Q: What does PBEsol+U give for Ga2Lu9Zn [Cmmm]?
A: The electronic density of states near the Fermi level (within about 0.4 eV) is 0.999 states/eV per atom.

Q: What does DFT-PBEsol give for TiAg [Fd-3m] (remark: doubtful: the cell isn't fully relaxed)?
A: The electronic density of states near the Fermi level (within about 0.4 eV) is 1.649 states/eV per atom, the maximum atom-resolved spin moment is 0.000 μB and the relative energy vs. R-3m ordering is 116.0 meV per atom.

Q: What does DFT-HSE06 give for Ag3HfRh8 [P3m1]?
A: The electronic density of states near the Fermi level (within about 0.4 eV) is 0.552 states/eV per atom.

Task: estimate the DFT-HSE06 result for NbCu6Al5 [Cmmm].
Answer: electronic density of states near the Fermi level (within about 0.4 eV) 0.294 states/eV per atom

Q: What does r2SCAN+D3(BJ) give for Ba4O12Ru2TaZr [R-3m] (ε_biax = -1% in the (0001) plane)?
A: The electronic density of states near the Fermi level (within about 0.4 eV) is 0.227 states/eV per atom, the electron spin polarization in an energy window around EF is -98.88 % and the maximum atom-resolved spin moment is 0.945 μB.

Task: estimate the N12 result for FePt5 [Cmmm] (ISPIN = 1).
Answer: electronic density of states near the Fermi level (within about 0.4 eV) 1.848 states/eV per atom

Task: estimate the TM result for Se8TaZr3 [R-3m].
Answer: electronic density of states near the Fermi level (within about 0.4 eV) 0.336 states/eV per atom

Task: estimate the DFT-HSE06 result for Ge6Li [Cmcm].
Answer: electronic density of states near the Fermi level (within about 0.4 eV) 0.264 states/eV per atom

Task: estimate the DFT-PBEsol result for ordered In0.5Ga0.5Se [P4/mmm].
Answer: electronic density of states near the Fermi level (within about 0.4 eV) 0.366 states/eV per atom

Q: What does r2SCAN+rVV10 give for Ga2Mn2S5 [P-3m1] (ISPIN = 1)?
A: The electronic density of states near the Fermi level (within about 0.4 eV) is 0.442 states/eV per atom and the total energy relative to the ferromagnetically initialized calculation is 2139 meV per Mn atom.

Q: What does DFT-PBEsol give for Ti6Fe5Al [Immm] (at 12 GPa)?
A: The electronic density of states near the Fermi level (within about 0.4 eV) is 0.781 states/eV per atom.

Q: What does DFT-PBEsol give for Sc4SiGe3 [Cm] (Imm2 order)?
A: The electronic density of states near the Fermi level (within about 0.4 eV) is 0.515 states/eV per atom and the relative energy vs. Cm ordering is -0.603 meV per atom.